DFT results

[r2SCAN] tetragonal (P42/nmc) Hf0.5Zr0.5O2 with Sr on 6.25% of the cation sites and Nb on 12.5% of the cation sites, stress-free, one quasi-random Hf13Zr13Nb4Sr2O64 cell (remark: the same calculation in r2SCAN+rVV10 missed its lab check; the tetragonal cell is distorted, and is tetragonal only on average): ΔE relative to the polar Pca2_1 phase = 4.6 meV per formula unit
[HSE06 on r2SCAN+rVV10 geometries] P21/c monoclinic phase of HfO2 with Sc dopants on 6.25% of cation sites and V co-dopants on 6.25%, cell and ions relaxed to zero stress, single Hf28Sc2V2O64 SQS cell (remark: not checked against measurements): ΔE relative to the polar Pca2_1 phase = -62.8 meV per formula unit